Computed values

At the HSE level, NaLiTaNbO$_6$ (R3) (remark: doubtful: it includes the strain energy of another functional's geometry) shows a mixing energy relative to Li$_2$TaNbO$_6$ and Na$_2$TaNbO$_6$ in the R3 structure of 17.90 meV/atom.